Q: What does LDA give for KHSO₃ in P-1 (remark: doubtful)?
A: The directional harmonic mean hole mass ⟨1/mh*⟩⁻¹ is 3.422 m_0.

Q: What does r2SCAN give for Co₄NiVS₈ in R3m?
A: The a is 6.795 angstrom, the c-axis lattice parameter is 15.80 angstrom, the mass density is 4.745 g/cm^3, the avg. NN distance rNN is 2.196 angstrom, the shortest Ni–X distance (X in the first shell) is 2.111 angstrom and the largest Ni–ligand distance in the first coordination shell is 2.151 angstrom.